triclinic C22H24N2O6 in P-1, #2; r2SCAN+rVV10; bulk modulus B 16 GPa
rhombohedral BaSrPdSi in R3m, #160; r2SCAN+rVV10; bulk modulus B 21 GPa
monoclinic Ba2RhAg in P2_1/m, #11; r²SCAN; bulk modulus B 29 GPa
trigonal Mg3AgZn8 in P3m1, #156; r²SCAN; bulk modulus B 81 GPa
hexagonal Nb2Mn3Rh in P6_3/mmc, #194; r²SCAN; bulk modulus B 150 GPa
monoclinic Ba3Cu4Sb4 in C2/m, #12; r2SCAN+rVV10; bulk modulus B 55 GPa
tetragonal SrFe2P2 in I4/mmm, #139; r²SCAN; bulk modulus B 62 GPa
rhombohedral CaV(CO3)2 in R-3, #148; r2SCAN+U; bulk modulus B 101 GPa
V5Mo2Rh in I4/mmm; r²SCAN; bulk modulus B 234 GPa
orthorhombic Y7Ni2S2 in Imm2, #44; r²SCAN; bulk modulus B 62 GPa
maslovite (BiPtTe); r2SCAN+rVV10; bulk modulus B 100 GPa
SrLaB12 in Fm-3m; r²SCAN; bulk modulus B 168 GPa
orthorhombic Fe2Rh2Pt5 in Fmmm, #69; r²SCAN; bulk modulus B 243 GPa
Zr2PdPt3Si4 in P-4m2; r²SCAN; bulk modulus B 189 GPa
tetragonal Y2TiNbGe2 in P-4m2, #115; r²SCAN; bulk modulus B 99 GPa
triclinic MgMnV(PO4)2F2 in P1, #1; r2SCAN+U; bulk modulus B 80 GPa